Calculated properties

Q: What does r2SCAN give for ordered Mg0.5Cd0.5O (R-3m, rhombohedral)?
A: The formation energy is -2.05 eV per atom.

Task: estimate the r2SCAN result for CaYCu3 (Cmcm, orthorhombic).
Answer: formation energy -0.16 eV per atom

Task: estimate the PBEsol result for Nb3AlC2 (P6_3/mmc, hexagonal).
Answer: formation energy -0.62 eV per atom

Task: estimate the r²SCAN+rVV10 result for ordered HgTe0.25Se0.75 (R3m, rhombohedral).
Answer: formation energy -0.20 eV per atom

Q: What does r2SCAN give for Na4Au3Al (R3m, rhombohedral)?
A: The formation energy is -0.24 eV per atom.

Task: estimate the r2SCAN result for CuHg2AlS4 (I-42m, tetragonal).
Answer: formation energy -0.57 eV per atom

Q: What does r2SCAN give for Co7Ni2 (P-31m)?
A: The formation energy is 0.01 eV per atom.

Q: What does r2SCAN give for Ta3SiC (Cmcm, orthorhombic)?
A: The formation energy is -0.68 eV per atom.